DFT results

amorphous SiO2 with 4.1 OH per nm², carrying the product of O-H* + Mo(C6H6)2 → O-Mo(C6H6)(C6H6·H)*, reaction Mo(C6H6)(C6H6·H)* + H2 → MoH(C6H6)(C6H6·H)* + H* (with that H on an atom that held the fragment, and then MoC12H14 leaves to the gas), A = 1.45 nm² per cell
functional: rev-vdW-DF2//r²SCAN+rVV10
remark: not checked against measurements; one patch of a glass that a learned potential made; the precursor's own reaction is doubtful; the slab has a lower form
reaction energy before product desorption, relative to the separated reactants: -0.04 eV
ΔE_rxn (separated reactants → separated products): 1.15 eV
product desorption energy: 1.19 eV

the reaction Co(CH2CHCH2)* + H* → Co* + CH3CHCH2* on Si-terminated CoSi2(111)
functional: RPBE//rev-vdW-DF2
remark: this method puts whole depositions too far uphill
ΔE of reaction with adsorbates at infinite separation: 0.68 eV

breakdown of CCHC(CC)CHCHCC already adsorbed on ruthenium (0001) into CCHCCHCHCC* and C2*
functional: RPBE//rev-vdW-DF2
remark: not checked against measurements
ΔE of reaction with adsorbates at infinite separation: 0.06 eV

CNH2* → NH2* + C* on C-precovered Rh(111) (4.0 C/nm²), in-plane cell area 1.01 nm²
functional: rev-vdW-DF2
remark: not checked against measurements
ΔE of reaction with adsorbates at infinite separation: 0.93 eV

BHN(CH3)2* → BN(CH3)2* + H* on W(110)
functional: optB88-vdW//rev-vdW-DF2
remark: not checked against measurements
ΔE of reaction with adsorbates at infinite separation: -0.08 eV

reaction MoO(PhEt)* → Mo(PhEt)* + O* on Mo(110), PhEt: ethylbenzene
functional: RPBE//rev-vdW-DF2
remark: this method puts whole depositions too far uphill
ΔE of reaction with adsorbates at infinite separation: -0.27 eV

elementary step *NH2 → *NH + *H on tetragonal-phase MoSi2(110) with mixed Mo/Si termination
functional: r²SCAN+rVV10//rev-vdW-DF2
remark: not checked against measurements
ΔE of reaction with adsorbates at infinite separation: -0.28 eV

otherwise clean Si(001)-2×1 with one Sn atom at the nearest like top-layer site not bonded to the site, reaction H* + H* → H2(g) (recombinative desorption) at neighbouring atoms of two dimers in one row (Si-H and Si-H), A = 2.36 nm² per surface cell
functional: HSE06-D3(BJ)//r²SCAN+rVV10
remark: not checked against measurements; a bare dimer is flat rather than buckled in some state
ΔE_rxn (separated products): 1.81 eV
reaction energy to the adsorbed products, before desorption: 2.09 eV

the reaction AlCl2I* → AlClI* + Cl* on Al/Rh-terminated RhAl(110)
functional: RPBE//rev-vdW-DF2
remark: this method puts whole depositions too far uphill; a pose with a barely broken bond is lower
ΔE of reaction with adsorbates at infinite separation: 0.02 eV

the reaction IrCp(CO)2* + O* → IrCp(CO)* + CO2* on Ir(111)
functional: rev-vdW-DF2
remark: this method puts whole depositions too far uphill
ΔE of reaction with adsorbates at infinite separation: 0.45 eV

amorphous HfO2 with 6.7 OH per nm², reaction O-H* + HfCl4 → O-HfCl3* + HCl at a full inhibitor layer of butylamine (bound by BuNH2 + OH* → C4H10N* + H2O; 4.2 per nm²), 1.19 nm² cell
functional: optB88-vdW//r²SCAN+rVV10
remark: not checked against measurements; one patch of a glass that a learned potential made
ΔE_rxn (separated reactants → separated products): -0.37 eV

elementary step SiHCH3* + * → SiCH3* + H* on C54-TiSi2(111) with Si termination
functional: rev-vdW-DF2
remark: not checked against measurements
ΔE of reaction with adsorbates at infinite separation: -0.09 eV

elementary step cyclo[CCCHCHCHCH]* → cyclo[CCCCHCHCH]* + H* over Si-terminated WSi2(112) (tetragonal phase)
functional: r²SCAN+rVV10//rev-vdW-DF2
remark: not checked against measurements
ΔE of reaction with adsorbates at infinite separation: -0.37 eV

surface step TiHI3* + H* ⟶ TiI3* + H2* on Al3Ti(110) terminated by Al
functional: r²SCAN+rVV10//rev-vdW-DF2
remark: this method puts whole depositions too far uphill
ΔE of reaction with adsorbates at infinite separation: 0.51 eV

amorphous organosilicate dielectric (SiCOH) averaging 0.67 methyl groups per silicon atom (simulated as Si27C18O45H54), reaction Si-CH3 + NH3 → Si-NH2 + CH4 of one molecule with one Si-CH3 bond, for one 1.83 Å Si–C bond selected for low product energy, attacked Si coordinated by 3 O and 1 C, leaving C by 3 H and 1 Si, at 110°, 111° and 113° to the breaking bond
functional: r²SCAN on r²SCAN+rVV10 geometries
remark: the same calculation in r2SCAN+rVV10 missed its lab check on reaction energies; the glass is a bond-switching model
reaction energy (relative to the gas-phase molecule and pristine glass, by-product in the gas phase, negative if exothermic): -0.85 eV

reaction Ti(CH3NCH2)(N(CH3)2)* → Ti(N(CH3)2)* + CH3NCH2* on Al-terminated γ-TiAl(110)
functional: optB88-vdW//rev-vdW-DF2
remark: this method puts whole depositions too far uphill
ΔE of reaction with adsorbates at infinite separation: 1.15 eV